compound; system; functional; result
monoclinic Ga2O3; carbon on the oxygen site complexed with carbon on the oxygen site, charge +1, spin 1/2, on the O site with 3 Ga at a mean 1.91 Å and the O site with 3 Ga at a mean 1.91 Å, about Ci symmetry, nucleus: Ga with 3 O at 1.81 to 1.87 Å and 1 C at 1.97 Å, 1.97 Å from the atom with the most spin, mean of 2 alike; PBEsol on HSE06 geometries; "nuclear quadrupole coupling constant (NQCC) of gallium-69 -17.6 MHz; Voronoi spin population of the atom 0.080 electrons"
GaN; manganese on the gallium site complexed with phosphorus on the nitrogen site, charge +1, spin 3/2, about Cs symmetry, nucleus: Ga with 3 N at 1.92 to 1.93 Å and 1 P at 2.25 Å, 3.72 Å from the atom with the most spin, mean of 2 alike; HSE; "nuclear quadrupole coupling constant (NQCC) of gallium-69 12.3 MHz; EFG asymmetry parameter η 0.48; Voronoi spin population of the atom 0.006 electrons; net s-electron spin within the atom's projector augmented-wave sphere 0.002 electrons; site-projected net spin of p character (PAW sphere) 0.006 electrons; d-projected spin magnetization within the atom's PAW sphere -0.001 electrons"